{"formula": "Ta3Mo2Rh", "sg": "Cmmm", "case": "(010) surface, 20.1 Å film", "xc": "HSE06", "remark": "doubtful: it includes the strain energy of another functional's geometry", "E_surf [J/m^2]": 3.59}
{"formula": "V3PtN", "sg": "C2/m, #12", "case": "(100)-oriented surface, thickness t = 17.6 Å", "xc": "HSE03", "remark": "doubtful: it includes the strain energy of another functional's geometry", "E_surf [J/m^2]": 2.68}
{"formula": "Zr2InN", "sg": "R-3m", "case": "(11-20) surface, 9.8 Å film", "xc": "PET-MAD-S 1.6 (machine-learned potential)", "E_surf [J/m^2]": 1.85}
{"formula": "MnP-type zirconium monotelluride", "case": "(110)-oriented surface, thickness t = 6.7 Å", "xc": "PBEsol", "remark": "doubtful: the cells may differ in a second way, such as a distortion that only some of them made, so their differences needn't come from the stated change", "E_surf [J/m^2]": 1.18}
{"formula": "BaNiCu2", "sg": "R3m", "case": "(11-20) surface, 4.2 Å film", "xc": "MS0", "remark": "doubtful: it includes the strain energy of another functional's geometry", "E_surf [J/m^2]": 0.94}
{"formula": "VMo2", "sg": "Cmcm, #63", "case": "(110)-oriented surface, thickness t = 12.0 Å", "xc": "HSE06", "remark": "doubtful: it includes the strain energy of another functional's geometry", "E_surf [J/m^2]": 3.65}
{"formula": "TiW3", "sg": "Fm-3m, #225", "case": "(110)-oriented surface, thickness t = 11.1 Å", "xc": "r2SCAN+SOC", "remark": "doubtful: it includes the strain energy of another functional's geometry", "E_surf [J/m^2]": 3.06}
{"formula": "LuO2", "sg": "C2/m, #12", "case": "(010)-oriented surface, thickness t = 7.1 Å", "xc": "LDA", "remark": "doubtful: it includes the strain energy of another functional's geometry", "E_surf [J/m^2]": 1.66}
{"formula": "VMo4", "sg": "R-3m", "case": "(0001) surface, 4.5 Å film", "xc": "HSE06", "remark": "doubtful: it includes the strain energy of another functional's geometry", "E_surf [J/m^2]": 3.30}
{"formula": "Mg2AgGaS4", "sg": "I-42m, #121", "case": "(100)-oriented surface, thickness t = 8.5 Å", "xc": "r²SCAN", "E_surf [J/m^2]": 0.94}
{"formula": "Zr3Fe2Cu", "sg": "P4/mmm", "case": "(110) surface, 8.8 Å film", "xc": "r2SCAN+rVV10", "E_surf [J/m^2]": 2.11}
{"formula": "strontium selenate", "sg": "I41/a, #88", "case": "(001)-oriented surface, thickness t = 12.1 Å", "xc": "r²SCAN", "E_surf [J/m^2]": 0.48}
{"formula": "CaLaCo4As4", "sg": "P4/mmm", "case": "(101) surface, 14.8 Å film", "xc": "vdW-DF2", "remark": "doubtful: it includes the strain energy of another functional's geometry", "E_surf [J/m^2]": 0.59}
{"formula": "In2Se", "sg": "Cmcm", "case": "(001) surface, 6.0 Å film", "xc": "PBEsol", "E_surf [J/m^2]": 0.30}
{"formula": "ZrNi5Al4", "sg": "P4/mmm, #123", "case": "(110)-oriented surface, thickness t = 4.1 Å", "xc": "LDA", "remark": "doubtful: it includes the strain energy of another functional's geometry", "E_surf [J/m^2]": 2.05}
{"formula": "CsZnInCl6", "sg": "P312, #149", "case": "(11-20)-oriented surface, thickness t = 12.9 Å", "xc": "r²SCAN", "E_surf [J/m^2]": 0.12}